DFT results

formula & space group & functional & screening parameter [Å⁻¹] \\
\hline
LaBiAl2O6 & Cmc21 & a fit to the RPA's screening (on r²SCAN's bands) & 1.44 \\
TlGaO$_3$ & Pnma & a fit to the RPA's screening (on r²SCAN's bands) & 1.43 \\
LiAg$_2$SbS$_4$ & Pmn2$_1$ & a fit to the RPA's screening (on r²SCAN's bands) & 1.22 \\
NaLiBe3O4 & C2/m & a fit to the RPA's screening (on r²SCAN's bands) & 1.40 \\
Al$_2$TaVN$_4$ & Pmmn & a fit to the RPA's screening (on r²SCAN's bands) & 1.51 \\
La$_4$O$_4$SeS$_2$ & Amm2 & a fit to the RPA's screening (on r²SCAN's bands) & 1.31 \\
TlScSe2 & R-3m & a fit to the RPA's screening (on r²SCAN's bands) & 1.23 \\
In$_2$SeS & P3m1 & a fit to the RPA's screening (on r²SCAN's bands) & 1.11 \\
reidite (ZrSiO$_4$) & I4$_1$/a & a fit to the RPA's screening (on r²SCAN's bands) & 1.51 \\
CsHgCl$_3$ & P3$_2$ & a fit to the RPA's screening (on r²SCAN's bands) & 1.21 \\
Ag$_3$SbS$_4$ & C2 & a fit to the RPA's screening (on r²SCAN's bands) & 1.25 \\
Zn4TiW3O12 & Cm & a fit to the RPA's screening (on r²SCAN's bands) & 1.44 \\
CaPo & Fm-3m & a fit to the RPA's screening (on r²SCAN's bands) & 1.15 \\
SrMg$_2$Se$_3$ & P$\bar{3}$m1 & a fit to the RPA's screening (on r²SCAN's bands) & 1.22 \\
LuCuO2 & P63/mmc & a fit to the RPA's screening (on r²SCAN's bands) & 1.37 \\
In$_3$GaN$_4$ & Pmn2$_1$ & a fit to the RPA's screening (on r²SCAN's bands) & 1.32 \\
Cu2AlBTe4 & I-4 & a fit to the RPA's screening (on r²SCAN's bands) & 1.21 \\
Hg$_2$SbF$_6$ & P$\bar{1}$ & a fit to the RPA's screening (on r²SCAN's bands) & 1.09 \\
Sr$_3$CaNb$_4$Si$_2$O$_{14}$ & P2$_1$ & a fit to the RPA's screening (on r²SCAN's bands) & 1.33 \\
GeNF & P-3m1 & a fit to the RPA's screening (on r²SCAN's bands) & 1.31 \\
Mg$_7$Be$_8$InS$_{16}$ & P1 & a fit to the RPA's screening (on r²SCAN's bands) & 1.24 \\
BeAl$_2$Si$_2$O$_8$ & I4$_1$/acd & a fit to the RPA's screening (on r²SCAN's bands) & 1.50 \\
ZnScGaTiO6 & P-1 & a fit to the RPA's screening (on r²SCAN's bands) & 1.42 \\
Mg5Ta4O15 & P3 & a fit to the RPA's screening (on r²SCAN's bands) & 1.40 \\
Zn$_5$O$_4$F$_2$ & Pnnm & a fit to the RPA's screening (on r²SCAN's bands) & 1.39 \\
BaAgSF & P4/nmm & a fit to the RPA's screening (on r²SCAN's bands) & 1.33 \\
CaSbBO5 & C2/c & a fit to the RPA's screening (on r²SCAN's bands) & 1.46 \\
La3Bi5O8I4Cl4 & Pmm2 & a fit to the RPA's screening (on r²SCAN's bands) & 1.28 \\
K$_2$ScSbSe$_4$ & R$\bar{3}$m & a fit to the RPA's screening (on r²SCAN's bands) & 1.18 \\
NaGaO2 & Pnma & a fit to the RPA's screening (on r²SCAN's bands) & 1.35 \\
Al2GeSe4 & R-3m & a fit to the RPA's screening (on r²SCAN's bands) & 1.18 \\
LiSrCdInSe4 & I-4, No. 82 & a fit to the RPA's screening (on r²SCAN's bands) & 1.18 \\